Relaxed structures from a DFT study of the etch step (*O)Si(OH)3 + H2O(g) → *OH + Si(OH)4(g) (H2O breaking the last Si-O back bond; once the site has reacted with 2 H2O) on α-quartz SiO2(10-10) with 7.6 vicinal silanols per nm²

They can include metastable forms, forms that only their symmetry keeps from distorting, and reference structures, such as a clean host or a free molecule. Many lattices were held, and may come from another functional. Learned potentials proposed many of the starting structures, and made any amorphous part.

A slab (24 H, 72 O and 30 Si atoms), relaxed in r2SCAN+rVV10 with the first 50 atoms held:
126
Lattice="11.1211 0 0 0.9374 11.7659 0 0 0 25" pbc="T T F"
O 2.27 1.44 6
O 9.13 3.794 6
O 4.869 6.147 6
O 11.729 8.5 6
O 7.468 10.853 6
H 9.507 0.821 6.15
H 1.326 1.627 6.058
H 5.245 3.174 6.15
H 8.186 3.98 6.058
H 0.985 5.527 6.15
H 3.925 6.333 6.058
H 7.845 7.88 6.15
H 10.785 8.686 6.058
H 3.584 10.234 6.15
H 6.524 11.04 6.058
O 10.154 1.363 6.607
O 5.893 3.716 6.607
O 1.633 6.069 6.607
O 8.493 8.422 6.607
O 4.232 10.776 6.607
Si 2.844 0.477 7.166
Si 9.704 2.83 7.166
Si 5.443 5.183 7.166
Si 1.182 7.536 7.166
Si 8.042 9.889 7.166
O 4.239 1.069 7.729
O 11.099 3.422 7.729
O 6.838 5.776 7.729
O 2.577 8.129 7.729
O 9.437 10.482 7.729
O 1.736 0.404 8.335
O 8.596 2.757 8.335
O 4.335 5.111 8.335
O 11.195 7.464 8.335
O 6.935 9.817 8.335
O 6.589 1.14 8.897
O 2.328 3.493 8.897
O 9.188 5.846 8.897
O 4.928 8.199 8.897
O 11.788 10.553 8.897
Si 5.005 1.33 9.123
Si 0.744 3.684 9.123
Si 7.604 6.037 9.123
Si 3.343 8.39 9.123
Si 10.203 10.743 9.123
Si 8.002 1.723 9.425
Si 3.741 4.076 9.425
Si 10.601 6.429 9.425
Si 6.34 8.782 9.425
Si 2.079 11.135 9.425
O 9.011 0.484 9.655
O 4.743 2.835 9.654
O 0.481 5.188 9.656
O 7.343 7.541 9.655
O 3.083 9.895 9.654
O 4.453 0.263 10.192
O 0.22 2.629 10.231
O 7.068 4.991 10.223
O 2.789 7.341 10.228
O 9.579 9.683 10.177
O 0.96 0.138 10.827
O 7.819 2.514 10.82
O 3.59 4.878 10.816
O 10.379 7.218 10.814
O 6.114 9.562 10.82
Si 0.702 1.628 11.402
Si 7.515 3.991 11.403
Si 3.186 6.325 11.417
Si 9.974 8.681 11.374
Si 5.847 11.053 11.398
O 2.083 2.169 12.049
O 7.227 11.623 12.025
O 8.852 4.552 12.131
O 11.243 9.331 12.114
O 4.445 6.941 12.239
O 6.281 3.926 12.439
O 1.924 6.085 12.394
O 8.719 8.513 12.383
H 3.887 10.567 12.392
O 10.652 1.543 12.503
O 4.714 11.054 12.545
O 2.545 9.24 12.95
O 9.61 11.695 13.18
O 4.405 2.316 13.345
Si 7.099 0.201 13.377
Si 1.036 9.554 13.416
Si 2.806 2.438 13.472
O 11.12 4.679 13.5
O 6.765 7.075 13.475
Si 9.528 4.888 13.564
H 3.259 9.008 13.573
Si 10.087 0.564 13.664
Si 5.855 2.951 13.66
Si 1.506 5.224 13.705
Si 5.171 7.162 13.658
Si 8.258 7.67 13.686
O 6.92 1.75 13.773
O 2.46 3.944 13.941
O 9.25 6.432 13.95
O 0.908 11.086 13.916
O 4.763 8.631 14.247
O 2.368 1.338 14.599
O 11.706 8.539 14.624
O 7.544 11.03 14.613
O 8.968 3.899 14.735
O 4.695 6.048 14.754
H 1.468 1.364 14.95
H 8.139 9.569 14.869
H 9.662 2.274 15.038
H 8.029 3.941 14.992
O 1.781 6.131 15.023
H 1.388 7.029 15.021
O 8.378 8.61 15.007
H 10.821 8.639 15.002
H 6.62 11.143 14.957
O 10.059 1.379 15.055
O 6.016 3.753 15.058
H 5.531 4.606 15.108
H 3.763 6.089 15.05
H 4.422 11.546 15.082
O 5.066 10.966 15.533
Si 4.81 9.364 15.72
H 6.878 8.627 16.258
O 3.34 9.049 16.324
O 5.99 8.761 16.629
H 3.066 9.463 17.146

A slab (24 H, 72 O and 30 Si atoms), relaxed in r2SCAN+rVV10 with the first 50 atoms held:
126
Lattice="11.1211 0 0 0.9374 11.7659 0 0 0 25" pbc="T T F"
O 2.27 1.44 6
O 9.13 3.794 6
O 4.869 6.147 6
O 11.729 8.5 6
O 7.468 10.853 6
H 9.507 0.821 6.15
H 1.326 1.627 6.058
H 5.245 3.174 6.15
H 8.186 3.98 6.058
H 0.985 5.527 6.15
H 3.925 6.333 6.058
H 7.845 7.88 6.15
H 10.785 8.686 6.058
H 3.584 10.234 6.15
H 6.524 11.04 6.058
O 10.154 1.363 6.607
O 5.893 3.716 6.607
O 1.633 6.069 6.607
O 8.493 8.422 6.607
O 4.232 10.776 6.607
Si 2.844 0.477 7.166
Si 9.704 2.83 7.166
Si 5.443 5.183 7.166
Si 1.182 7.536 7.166
Si 8.042 9.889 7.166
O 4.239 1.069 7.729
O 11.099 3.422 7.729
O 6.838 5.776 7.729
O 2.577 8.129 7.729
O 9.437 10.482 7.729
O 1.736 0.404 8.335
O 8.596 2.757 8.335
O 4.335 5.111 8.335
O 11.195 7.464 8.335
O 6.935 9.817 8.335
O 6.589 1.14 8.897
O 2.328 3.493 8.897
O 9.188 5.846 8.897
O 4.928 8.199 8.897
O 11.788 10.553 8.897
Si 5.005 1.33 9.123
Si 0.744 3.684 9.123
Si 7.604 6.037 9.123
Si 3.343 8.39 9.123
Si 10.203 10.743 9.123
Si 8.002 1.723 9.425
Si 3.741 4.076 9.425
Si 10.601 6.429 9.425
Si 6.34 8.782 9.425
Si 2.079 11.135 9.425
O 9.013 0.484 9.654
O 4.742 2.834 9.655
O 0.484 5.189 9.655
O 7.344 7.542 9.65
O 3.081 9.896 9.653
O 4.454 0.265 10.193
O 11.328 2.628 10.22
O 7.056 4.99 10.22
O 9.577 9.685 10.176
O 2.826 7.348 10.253
O 0.949 0.139 10.828
O 7.802 2.506 10.819
O 3.608 4.884 10.819
O 10.379 7.22 10.811
O 6.106 9.562 10.816
Si 0.651 1.625 11.401
Si 7.5 3.983 11.396
Si 3.209 6.325 11.442
Si 9.897 8.658 11.373
Si 5.837 11.051 11.4
O 2.009 2.173 12.091
O 8.845 4.539 12.105
O 7.208 11.612 12.051
O 11.101 9.293 12.223
O 4.446 6.917 12.328
O 8.591 8.451 12.298
H 3.834 10.63 12.325
O 10.553 1.541 12.446
O 6.277 3.914 12.444
O 1.919 6.083 12.386
O 4.688 11.043 12.532
O 2.478 9.271 12.851
O 4.359 2.336 13.328
O 9.557 11.693 13.27
Si 7.035 0.175 13.436
H 3.226 9.037 13.446
Si 1.006 9.597 13.403
Si 2.765 2.452 13.493
O 11.092 4.698 13.485
Si 9.496 4.894 13.542
Si 10.045 0.593 13.661
Si 5.816 2.949 13.664
Si 1.477 5.234 13.693
O 6.704 7.287 13.697
Si 8.264 7.736 13.718
O 6.853 1.731 13.816
Si 5.104 7.233 13.771
O 9.185 6.428 13.911
O 0.907 11.139 13.864
O 2.435 3.965 13.958
O 4.508 8.648 14.328
O 2.338 1.369 14.639
O 7.451 10.986 14.639
O 8.942 3.903 14.714
O 11.801 8.661 14.732
O 4.679 6.1 14.879
H 1.437 1.389 14.989
O 10.096 1.43 15.037
H 9.674 2.315 15.035
H 8.007 3.95 14.984
O 1.732 6.157 15.008
H 1.328 7.049 14.986
O 8.716 8.68 14.951
H 10.876 8.702 15.044
H 8.264 9.555 15.007
H 6.524 11.082 14.972
O 5.961 3.768 15.053
H 5.485 4.626 15.102
H 3.726 6.066 15.096
H 4.317 11.657 15.16
O 4.932 10.996 15.535
Si 4.477 9.457 15.779
H 2.198 9.113 15.935
O 3.008 9.311 16.423
O 5.637 8.878 16.743
H 5.538 8.002 17.12

A slab (26 H, 73 O and 30 Si atoms), relaxed in r2SCAN+rVV10 with the first 50 atoms held:
129
Lattice="11.1211 0 0 0.9374 11.7659 0 0 0 25" pbc="T T F"
O 2.27 1.44 6
O 9.13 3.794 6
O 4.869 6.147 6
O 11.729 8.5 6
O 7.468 10.853 6
H 9.507 0.821 6.15
H 1.326 1.627 6.058
H 5.245 3.174 6.15
H 8.186 3.98 6.058
H 0.985 5.527 6.15
H 3.925 6.333 6.058
H 7.845 7.88 6.15
H 10.785 8.686 6.058
H 3.584 10.234 6.15
H 6.524 11.04 6.058
O 10.154 1.363 6.607
O 5.893 3.716 6.607
O 1.633 6.069 6.607
O 8.493 8.422 6.607
O 4.232 10.776 6.607
Si 2.844 0.477 7.166
Si 9.704 2.83 7.166
Si 5.443 5.183 7.166
Si 1.182 7.536 7.166
Si 8.042 9.889 7.166
O 4.239 1.069 7.729
O 11.099 3.422 7.729
O 6.838 5.776 7.729
O 2.577 8.129 7.729
O 9.437 10.482 7.729
O 1.736 0.404 8.335
O 8.596 2.757 8.335
O 4.335 5.111 8.335
O 11.195 7.464 8.335
O 6.935 9.817 8.335
O 6.589 1.14 8.897
O 2.328 3.493 8.897
O 9.188 5.846 8.897
O 4.928 8.199 8.897
O 11.788 10.553 8.897
Si 5.005 1.33 9.123
Si 0.744 3.684 9.123
Si 7.604 6.037 9.123
Si 3.343 8.39 9.123
Si 10.203 10.743 9.123
Si 8.002 1.723 9.425
Si 3.741 4.076 9.425
Si 10.601 6.429 9.425
Si 6.34 8.782 9.425
Si 2.079 11.135 9.425
O 9.009 0.485 9.648
O 3.09 9.901 9.647
O 4.743 2.834 9.654
O 0.477 5.185 9.66
O 7.347 7.545 9.652
O 4.501 0.281 10.241
O 0.219 2.621 10.207
O 7.044 4.984 10.209
O 2.761 7.327 10.184
O 9.669 9.712 10.26
O 0.967 0.148 10.826
O 7.802 2.505 10.819
O 3.489 4.841 10.814
O 10.364 7.214 10.816
O 6.121 9.566 10.824
Si 0.725 1.649 11.378
Si 7.465 3.981 11.395
Si 3.163 6.323 11.379
Si 10.027 8.666 11.449
Si 5.906 11.049 11.421
O 2.116 2.184 12.024
O 8.784 4.544 12.138
O 4.495 6.841 12.105
O 7.272 11.556 12.117
O 11.327 9.17 12.255
O 6.207 3.861 12.4
O 1.893 6.234 12.375
H 3.899 10.524 12.405
O 10.676 1.642 12.474
O 8.77 8.542 12.464
O 4.736 11.063 12.56
O 2.785 9.443 12.744
O 8.757 0.009 13.161
O 6.766 6.977 13.304
H 3.541 8.993 13.321
Si 1.297 9.618 13.343
Si 7.184 0.208 13.424
Si 2.771 2.586 13.442
O 11.109 4.678 13.371
O 4.355 2.314 13.469
Si 9.519 4.88 13.538
Si 5.173 7.153 13.546
Si 10.19 0.606 13.616
Si 1.444 5.33 13.64
Si 5.837 2.95 13.683
Si 8.198 7.625 13.685
O 1.077 11.177 13.739
O 6.887 1.736 13.807
O 2.491 4.111 13.815
O 9.234 6.41 13.954
H 4.73 11.128 14.021
O 4.671 8.559 14.087
O 2.164 1.629 14.649
O 4.751 5.985 14.644
O 9.033 3.852 14.713
O 1.092 8.754 14.722
O 7.801 11.039 14.713
H 1.22 1.652 14.896
H 8.16 9.451 14.941
H 2.957 0.452 14.965
O 10.255 1.401 15.029
H 9.81 2.277 15.038
H 8.102 3.895 15.003
H 3.855 6.051 15.008
O 1.588 6.17 15.007
H 1.29 7.108 14.958
O 8.053 8.481 15.049
O 4.551 11.414 15.015
O 6.06 3.778 15.052
H 5.594 4.653 15.057
H 3.867 8.723 15.322
H 7.058 11.156 15.32
H 1.701 9.035 15.434
O 3.456 9.208 16.141
H 6.446 9.198 16.173
Si 4.511 10.389 16.39
O 6.062 9.981 16.605
O 3.998 11.372 17.557
H 4.632 11.757 18.165

A slab (26 H, 73 O and 30 Si atoms), relaxed in r2SCAN+rVV10 with the first 50 atoms held:
129
Lattice="11.1211 0 0 0.9374 11.7659 0 0 0 25" pbc="T T F"
O 2.27 1.44 6
O 9.13 3.794 6
O 4.869 6.147 6
O 11.729 8.5 6
O 7.468 10.853 6
H 9.507 0.821 6.15
H 1.326 1.627 6.058
H 5.245 3.174 6.15
H 8.186 3.98 6.058
H 0.985 5.527 6.15
H 3.925 6.333 6.058
H 7.845 7.88 6.15
H 10.785 8.686 6.058
H 3.584 10.234 6.15
H 6.524 11.04 6.058
O 10.154 1.363 6.607
O 5.893 3.716 6.607
O 1.633 6.069 6.607
O 8.493 8.422 6.607
O 4.232 10.776 6.607
Si 2.844 0.477 7.166
Si 9.704 2.83 7.166
Si 5.443 5.183 7.166
Si 1.182 7.536 7.166
Si 8.042 9.889 7.166
O 4.239 1.069 7.729
O 11.099 3.422 7.729
O 6.838 5.776 7.729
O 2.577 8.129 7.729
O 9.437 10.482 7.729
O 1.736 0.404 8.335
O 8.596 2.757 8.335
O 4.335 5.111 8.335
O 11.195 7.464 8.335
O 6.935 9.817 8.335
O 6.589 1.14 8.897
O 2.328 3.493 8.897
O 9.188 5.846 8.897
O 4.928 8.199 8.897
O 11.788 10.553 8.897
Si 5.005 1.33 9.123
Si 0.744 3.684 9.123
Si 7.604 6.037 9.123
Si 3.343 8.39 9.123
Si 10.203 10.743 9.123
Si 8.002 1.723 9.425
Si 3.741 4.076 9.425
Si 10.601 6.429 9.425
Si 6.34 8.782 9.425
Si 2.079 11.135 9.425
O 9.009 0.485 9.647
O 3.09 9.9 9.646
O 4.744 2.834 9.654
O 0.477 5.185 9.66
O 7.346 7.545 9.652
O 4.492 0.279 10.234
O 0.22 2.622 10.209
O 7.044 4.983 10.208
O 2.761 7.327 10.185
O 9.671 9.712 10.262
O 0.966 0.148 10.826
O 7.805 2.506 10.819
O 3.492 4.841 10.815
O 10.365 7.213 10.816
O 6.124 9.567 10.823
Si 0.724 1.648 11.38
Si 7.467 3.981 11.395
Si 3.167 6.323 11.38
Si 5.914 11.054 11.414
Si 10.032 8.667 11.45
O 2.115 2.18 12.029
O 8.784 4.547 12.139
O 4.498 6.845 12.102
O 7.292 11.577 12.075
O 11.337 9.169 12.25
O 6.209 3.859 12.4
O 1.9 6.229 12.379
H 3.92 10.538 12.418
O 10.673 1.64 12.475
O 8.778 8.546 12.47
O 4.762 11.069 12.57
O 2.795 9.455 12.744
O 8.756 0.004 13.166
O 6.771 6.981 13.297
H 3.548 9.001 13.319
Si 1.305 9.62 13.341
Si 7.18 0.212 13.402
Si 2.771 2.578 13.447
O 11.109 4.68 13.371
O 4.357 2.315 13.471
Si 9.52 4.882 13.538
Si 5.178 7.155 13.544
Si 10.189 0.604 13.618
Si 1.445 5.327 13.645
Si 5.838 2.951 13.684
Si 8.202 7.626 13.689
O 1.076 11.177 13.741
O 6.888 1.734 13.812
O 2.484 4.101 13.826
O 9.235 6.41 13.959
O 4.676 8.56 14.088
H 4.758 11.119 14.052
O 4.756 5.983 14.637
O 2.173 1.611 14.651
O 9.034 3.852 14.713
O 1.105 8.753 14.718
O 7.733 11.022 14.661
H 1.231 1.631 14.902
H 8.115 9.453 14.933
H 2.975 0.443 14.979
O 10.252 1.397 15.031
H 9.812 2.276 15.04
H 8.104 3.895 15.002
H 3.863 6.053 15.006
O 1.589 6.169 15.009
H 1.295 7.108 14.957
O 4.574 11.409 15.038
O 6.064 3.779 15.053
H 5.599 4.654 15.056
O 8.055 8.48 15.054
H 3.871 8.724 15.32
H 7.079 11.249 15.333
H 1.72 9.031 15.428
O 3.455 9.206 16.138
H 6.455 9.195 16.198
Si 4.516 10.377 16.411
O 6.056 9.955 16.656
O 3.992 11.366 17.568
H 4.614 11.71 18.212

A slab (26 H, 73 O and 30 Si atoms), relaxed in r2SCAN+rVV10 with the first 50 atoms held:
129
Lattice="11.1211 0 0 0.9374 11.7659 0 0 0 25" pbc="T T F"
O 2.27 1.44 6
O 9.13 3.794 6
O 4.869 6.147 6
O 11.729 8.5 6
O 7.468 10.853 6
H 9.507 0.821 6.15
H 1.326 1.627 6.058
H 5.245 3.174 6.15
H 8.186 3.98 6.058
H 0.985 5.527 6.15
H 3.925 6.333 6.058
H 7.845 7.88 6.15
H 10.785 8.686 6.058
H 3.584 10.234 6.15
H 6.524 11.04 6.058
O 10.154 1.363 6.607
O 5.893 3.716 6.607
O 1.633 6.069 6.607
O 8.493 8.422 6.607
O 4.232 10.776 6.607
Si 2.844 0.477 7.166
Si 9.704 2.83 7.166
Si 5.443 5.183 7.166
Si 1.182 7.536 7.166
Si 8.042 9.889 7.166
O 4.239 1.069 7.729
O 11.099 3.422 7.729
O 6.838 5.776 7.729
O 2.577 8.129 7.729
O 9.437 10.482 7.729
O 1.736 0.404 8.335
O 8.596 2.757 8.335
O 4.335 5.111 8.335
O 11.195 7.464 8.335
O 6.935 9.817 8.335
O 6.589 1.14 8.897
O 2.328 3.493 8.897
O 9.188 5.846 8.897
O 4.928 8.199 8.897
O 11.788 10.553 8.897
Si 5.005 1.33 9.123
Si 0.744 3.684 9.123
Si 7.604 6.037 9.123
Si 3.343 8.39 9.123
Si 10.203 10.743 9.123
Si 8.002 1.723 9.425
Si 3.741 4.076 9.425
Si 10.601 6.429 9.425
Si 6.34 8.782 9.425
Si 2.079 11.135 9.425
O 9.009 0.485 9.647
O 7.345 7.544 9.649
O 3.09 9.899 9.647
O 4.743 2.834 9.654
O 0.482 5.188 9.658
O 4.464 0.278 10.225
O 0.214 2.63 10.22
O 7.056 4.994 10.22
O 2.752 7.328 10.189
O 9.662 9.71 10.251
O 0.945 0.141 10.826
O 7.817 2.52 10.815
O 3.533 4.853 10.817
O 10.37 7.217 10.816
O 6.15 9.571 10.819
Si 0.647 1.627 11.402
Si 7.486 3.991 11.406
Si 3.14 6.314 11.378
Si 9.978 8.66 11.441
Si 5.943 11.071 11.395
O 7.33 11.641 11.994
O 2.008 2.141 12.111
O 4.428 6.919 12.144
O 8.799 4.561 12.162
O 11.218 9.169 12.33
O 10.527 1.569 12.422
O 6.22 3.892 12.4
O 1.88 6.154 12.371
O 8.681 8.519 12.396
H 3.951 10.731 12.427
O 4.879 10.984 12.624
O 2.652 9.497 12.689
H 3.305 8.983 13.192
O 6.78 6.914 13.294
O 9.595 11.709 13.343
Si 7.073 0.214 13.43
O 4.347 2.31 13.371
Si 1.19 9.65 13.393
Si 2.753 2.492 13.504
O 11.099 4.691 13.473
Si 5.214 7.155 13.528
Si 9.507 4.915 13.576
H 5.146 9.496 13.565
Si 10.094 0.618 13.663
Si 5.8 2.962 13.658
Si 1.468 5.277 13.677
Si 8.191 7.644 13.676
O 6.867 1.766 13.807
O 0.992 11.196 13.795
O 2.472 4.033 13.878
O 9.251 6.461 13.963
O 4.887 8.676 14.047
O 7.381 11.036 14.586
O 2.29 1.488 14.703
O 4.67 6.18 14.714
O 8.974 3.92 14.756
O 1.106 8.755 14.758
H 7.866 9.509 14.874
H 1.369 1.486 15.007
O 10.21 1.467 15.031
O 5.952 3.811 15.026
H 8.037 3.955 15.017
O 1.725 6.182 14.993
H 3.724 6.196 14.961
H 1.383 7.107 14.962
O 8.013 8.539 14.999
H 6.522 11.292 15.029
H 9.764 2.339 15.052
H 5.48 4.67 15.06
H 3.502 0.337 15.412
H 3.789 9.014 15.414
H 1.641 9.122 15.493
O 5.113 11.513 15.806
O 3.38 9.49 16.16
H 6.451 9.062 16.565
Si 4.589 10.357 16.861
O 5.89 9.472 17.234
O 3.907 10.976 18.186
H 4.458 11.475 18.791

A slab (26 H, 73 O and 30 Si atoms), relaxed in r2SCAN+rVV10 with the first 50 atoms held:
129
Lattice="11.1211 0 0 0.9374 11.7659 0 0 0 25" pbc="T T F"
O 2.27 1.44 6
O 9.13 3.794 6
O 4.869 6.147 6
O 11.729 8.5 6
O 7.468 10.853 6
H 9.507 0.821 6.15
H 1.326 1.627 6.058
H 5.245 3.174 6.15
H 8.186 3.98 6.058
H 0.985 5.527 6.15
H 3.925 6.333 6.058
H 7.845 7.88 6.15
H 10.785 8.686 6.058
H 3.584 10.234 6.15
H 6.524 11.04 6.058
O 10.154 1.363 6.607
O 5.893 3.716 6.607
O 1.633 6.069 6.607
O 8.493 8.422 6.607
O 4.232 10.776 6.607
Si 2.844 0.477 7.166
Si 9.704 2.83 7.166
Si 5.443 5.183 7.166
Si 1.182 7.536 7.166
Si 8.042 9.889 7.166
O 4.239 1.069 7.729
O 11.099 3.422 7.729
O 6.838 5.776 7.729
O 2.577 8.129 7.729
O 9.437 10.482 7.729
O 1.736 0.404 8.335
O 8.596 2.757 8.335
O 4.335 5.111 8.335
O 11.195 7.464 8.335
O 6.935 9.817 8.335
O 6.589 1.14 8.897
O 2.328 3.493 8.897
O 9.188 5.846 8.897
O 4.928 8.199 8.897
O 11.788 10.553 8.897
Si 5.005 1.33 9.123
Si 0.744 3.684 9.123
Si 7.604 6.037 9.123
Si 3.343 8.39 9.123
Si 10.203 10.743 9.123
Si 8.002 1.723 9.425
Si 3.741 4.076 9.425
Si 10.601 6.429 9.425
Si 6.34 8.782 9.425
Si 2.079 11.135 9.425
O 3.083 9.896 9.643
O 9.01 0.485 9.65
O 4.74 2.833 9.659
O 0.484 5.189 9.655
O 7.35 7.544 9.653
O 4.473 0.258 10.193
O 0.23 2.634 10.23
O 7.003 4.983 10.184
O 2.786 7.34 10.231
O 9.664 9.7 10.24
O 0.964 0.149 10.825
O 7.798 2.516 10.812
O 3.55 4.864 10.82
O 10.381 7.207 10.82
O 6.109 9.555 10.822
Si 0.68 1.634 11.409
Si 7.427 3.986 11.371
Si 3.189 6.321 11.417
Si 10.048 8.671 11.422
Si 5.929 11.064 11.388
O 7.369 11.585 11.922
O 2.034 2.162 12.132
O 8.726 4.603 12.098
O 4.471 6.919 12.205
O 11.36 9.186 12.201
O 10.564 1.558 12.436
O 6.181 3.875 12.388
O 1.962 6.138 12.457
O 8.811 8.56 12.453
H 4.008 10.739 12.494
O 4.89 11.148 12.611
O 2.779 9.525 12.72
O 11.067 4.596 13.219
H 3.454 9.047 13.24
Si 7.117 0.153 13.346
O 6.824 7.049 13.295
Si 1.279 9.634 13.329
O 9.642 11.655 13.284
O 4.344 2.363 13.475
Si 9.501 4.866 13.483
Si 10.125 0.574 13.645
Si 2.742 2.457 13.561
Si 1.382 5.199 13.642
Si 5.249 7.119 13.598
O 6.885 1.701 13.713
Si 5.844 2.923 13.656
Si 8.284 7.646 13.681
O 1.033 11.159 13.787
O 9.286 6.406 13.937
O 2.357 3.969 14.012
O 4.789 8.561 14.218
O 7.471 10.979 14.538
O 2.301 1.369 14.695
O 9.016 3.853 14.665
O 4.865 5.965 14.678
O 1.125 8.686 14.656
H 1.043 7.052 14.847
H 6.538 11.097 14.837
H 8.075 3.864 14.937
H 8.052 9.487 14.902
H 1.378 1.357 14.988
O 10.203 1.395 15.035
H 9.785 2.283 15.025
O 6.158 3.732 15.028
H 5.727 4.62 15.039
O 1.243 6.091 14.997
O 8.197 8.516 15.045
H 4.31 11.497 15.131
H 4.27 6.135 15.449
H 1.756 8.931 15.37
O 4.957 10.885 15.526
Si 4.747 9.287 15.706
H 2.359 6.084 16.197
H 6.775 8.498 16.239
O 3.279 9.007 16.367
O 5.897 8.656 16.635
O 3.177 6.32 16.715
H 3.206 8.104 16.743
H 3.244 5.723 17.466

A slab (26 H, 73 O and 30 Si atoms), relaxed in r2SCAN+rVV10 with the first 50 atoms held:
129
Lattice="11.1211 0 0 0.9374 11.7659 0 0 0 25" pbc="T T F"
O 2.27 1.44 6
O 9.13 3.794 6
O 4.869 6.147 6
O 11.729 8.5 6
O 7.468 10.853 6
H 9.507 0.821 6.15
H 1.326 1.627 6.058
H 5.245 3.174 6.15
H 8.186 3.98 6.058
H 0.985 5.527 6.15
H 3.925 6.333 6.058
H 7.845 7.88 6.15
H 10.785 8.686 6.058
H 3.584 10.234 6.15
H 6.524 11.04 6.058
O 10.154 1.363 6.607
O 5.893 3.716 6.607
O 1.633 6.069 6.607
O 8.493 8.422 6.607
O 4.232 10.776 6.607
Si 2.844 0.477 7.166
Si 9.704 2.83 7.166
Si 5.443 5.183 7.166
Si 1.182 7.536 7.166
Si 8.042 9.889 7.166
O 4.239 1.069 7.729
O 11.099 3.422 7.729
O 6.838 5.776 7.729
O 2.577 8.129 7.729
O 9.437 10.482 7.729
O 1.736 0.404 8.335
O 8.596 2.757 8.335
O 4.335 5.111 8.335
O 11.195 7.464 8.335
O 6.935 9.817 8.335
O 6.589 1.14 8.897
O 2.328 3.493 8.897
O 9.188 5.846 8.897
O 4.928 8.199 8.897
O 11.788 10.553 8.897
Si 5.005 1.33 9.123
Si 0.744 3.684 9.123
Si 7.604 6.037 9.123
Si 3.343 8.39 9.123
Si 10.203 10.743 9.123
Si 8.002 1.723 9.425
Si 3.741 4.076 9.425
Si 10.601 6.429 9.425
Si 6.34 8.782 9.425
Si 2.079 11.135 9.425
O 9.009 0.485 9.649
O 7.352 7.546 9.648
O 4.74 2.833 9.66
O 0.481 5.188 9.656
O 3.084 9.896 9.652
O 4.504 0.271 10.231
O 0.244 2.633 10.23
O 7.017 4.985 10.198
O 2.742 7.328 10.182
O 9.67 9.705 10.249
O 0.989 0.161 10.825
O 7.797 2.514 10.812
O 3.501 4.852 10.819
O 10.377 7.211 10.82
O 6.105 9.543 10.822
Si 0.707 1.647 11.416
Si 7.452 3.985 11.385
Si 3.176 6.336 11.371
Si 10.077 8.679 11.431
Si 5.939 11.039 11.403
O 4.525 6.931 12.035
O 7.37 11.498 11.996
O 8.766 4.589 12.097
O 2.054 2.182 12.153
O 11.418 9.192 12.166
O 10.576 1.588 12.426
O 6.22 3.871 12.423
O 1.978 6.26 12.451
O 8.874 8.587 12.505
H 3.997 10.573 12.467
O 4.845 11.063 12.598
O 2.822 9.421 12.802
O 6.857 7.02 13.144
O 11.109 4.677 13.227
Si 1.3 9.639 13.331
O 9.691 11.645 13.287
Si 7.162 0.111 13.389
Si 5.286 6.954 13.447
H 3.442 8.932 13.385
O 4.349 2.392 13.539
Si 9.532 4.871 13.488
Si 10.174 0.582 13.628
Si 2.745 2.578 13.57
Si 1.409 5.321 13.646
O 6.89 1.662 13.677
Si 5.877 2.906 13.682
Si 8.268 7.634 13.668
O 1.117 11.195 13.707
O 2.432 4.117 13.93
O 9.264 6.397 13.958
O 4.725 8.231 14.312
H 4.864 11.266 14.288
O 4.918 5.656 14.362
O 7.556 10.983 14.635
O 9.083 3.823 14.651
O 1.021 8.78 14.698
O 2.222 1.619 14.777
H 8.144 3.799 14.937
H 0.988 7.124 14.887
H 7.941 9.432 14.944
O 10.272 1.39 15.026
H 1.28 1.593 15.012
H 9.85 2.277 15.025
O 1.301 6.195 15.008
O 8.037 8.45 15.042
H 6.679 11.218 15.026
O 6.295 3.618 15.088
H 5.892 4.507 15.133
H 4.335 5.876 15.13
O 4.976 11.405 15.259
H 3.578 0.487 15.4
H 1.589 9.098 15.43
Si 4.37 8.246 15.945
H 2.695 6.67 16.017
H 3.772 10.324 15.964
O 3.325 9.469 16.171
O 3.611 6.85 16.321
H 6.588 8.325 16.28
O 5.744 8.332 16.766
